{"formula": "Nb6C5H", "sg": "C2/m", "xc": "DFT-r2SCAN", "bulk modulus [GPa]": 261}
{"formula": "CsCdSbTe3", "sg": "Cmcm", "xc": "DFT-r2SCAN", "bulk modulus [GPa]": 19}
{"formula": "TiMn2Co6Si3", "sg": "Immm", "xc": "DFT-r2SCAN", "bulk modulus [GPa]": 227}
{"formula": "SrFe2S3", "sg": "Pmc21", "xc": "DFT-r2SCAN", "bulk modulus [GPa]": 38}